Simulation summary

crystal, system, functional, Hf–N distance (bond broken in the reaction) [Å], MBO(Hf–N) for the bond broken during the reaction, Si–H distance (bond broken in the reaction) [Å], MBO(Si–H) for the bond broken during the reaction, Hf–H separation for the bond created by the reaction [Å], Mayer bond order of the Hf–H bond formed in the reaction
product complex of the gas-phase ligand exchange Hf(N(CH3)2)4 + Si2H6 → HfH(N(CH3)2)3 + CH3N(CH3)SiH2SiH3, S = 0, ωB97X-D3(BJ), 2.34, 0.38, 1.86, 0.29, 1.99, 0.53